DFT results

At the r2SCAN level, the N(O)–H(i) center in tetragonal SnO (net charge 0 e) shows a net atomic charge from Bader analysis for one Sn atom 2.2 Å from the center of the defect of 1.26 e, a net atomic charge from Bader analysis for one Sn atom 2.4 Å from the center of the defect of 1.27 e, a Sn Bader charge (mean of 2 atoms, 2.5 Å from defect centre) of 1.26 e, an O Bader charge (mean of 2 atoms, 2.8 Å from defect centre) of -1.32 e, an O Bader charge (mean of 2 atoms, 2.9 Å from defect centre) of -1.32 e and a Sn Bader charge (mean of 2 atoms, 3.7 Å from defect centre) of 1.32 e.